α-cristobalite SiO2(101) with 4.9 single silanols per nm², band of the symmetric N-C stretch of CH3 bonded to N (mixed with the rock of CH3 bonded to N; Si-N stretch of N bonded to two C and Si; the higher in wavenumber of 2 such; one mode per cell) at the reacting site after the step Hf-O-H* + SiH(NMe2)3 → Hf-O-SiH(NMe2)2* + HNMe2 (earlier: HfCl4 binds at O-H and loses Cl as HCl, then H2O replaces the grafted group's Cl with OH, releasing HCl (three times)), 1.6 nm² cell by r2SCAN+rVV10 (remark: not checked against measurements; the product may have lower forms) => absolute IR intensity A per cell (E-field perpendicular to the surface) 19 km/mol